Computed values

With r2SCAN+rVV10, we obtain for the band of the antisymmetric deformation of CH3 bonded to N (12 modes per cell) at the reacting site after the step O-SiMe3* + Sn(NMe2)4 → O-Sn(NMe2)3* + SiMe3(NMe2) (earlier: SiMe3(NMe2) binds at O-H and loses NMe2 as HNMe2) on α-cristobalite SiO2(101) surface with 4.9 single silanol groups per nm² (computational cell 1.6 nm² in area) (remark: not checked against measurements; the product may have lower forms) an infrared intensity (per cell, field normal to the surface) of 29 km/mol.